Simulation summary

We ran HSE06 on a Ge atom (bonded to 2 Si at 2.41 to 2.42 Å and 2 Ge at 2.58 to 2.81 Å; 2.0 Å from the defect's centre; 2.1 Å into the Si0.5Ge0.5 from the interface) at a Ge vacancy (charge -1; spin moment 1 μB; 0.7 Å into the Si0.5Ge0.5 from the interface) in a stack of pseudomorphic Si0.5Ge0.5 layer on the Si(001) substrate (remark: one small model of the interface; includes a wider rearrangement of the stack; atoms move off their sites) and found that its ground-state Ge partial charge from intrinsic atomic orbitals is -0.02 e.